Simulation summary

Crystal  Space group  Functional  Result
orthorhombic Sr2AgAuPd2Si4  C222  HSE06  formation energy per atom -0.57 eV atom⁻¹
monoclinic CaPb2Br5Cl  Cm  rVV10  bulk modulus K 23 GPa